Computed values

## BaGa2O4 (space group Cmc21), (010) surface, ending in O over 2 Ga, from the bulk band edges
HSE results
EA: 3.05 eV

## ZnAl2Se2S2 (space group C2), (001) surface, ending in half a plane of AlSe2 over ZnAlS2, from the bulk band edges
r²SCAN results
E_vac − E_VBM: 6.95 eV

## SrPtZn(001) surface (space group Pnma), outermost layer Sr, subsurface Pt
r²SCAN results
shift of the outer Sr atoms toward the vacuum, relative to the slab midplane: 0.10 Å

## Na2AuBi(100) surface (space group Cmcm), outermost layer Na, subsurface AuBi
r2SCAN+rVV10 results
isotropic surface stress f (tensile positive): 0.3 N/m

## SrLaSbTe (space group R3m), V_Te
r2SCAN+rVV10 with HSE06 band edges results
remark: further charges may be stable
unpaired electron count at charge +2: 0.00
unpaired electron count at charge +1: 1

## CuGaTeSe(11-1) surface (space group Cc), outermost layer Se, subsurface Ga, from the bulk band edges
r2SCAN+rVV10 results
EA: 4.36 eV

## Aurivillius-phase SrBi2Ta2O9 (space group Cmc21), Sr vacancy
r2SCAN with HSE06 band edges results
remark: further charges may be stable
unpaired electron count at charge -1: 1
unpaired electron count at charge -2: 0.00

## monoclinic GeP, hole self-trapping
r2SCAN+rVV10 results
remark: no self-trapped carrier was found
self-trapping energy: 0.00 eV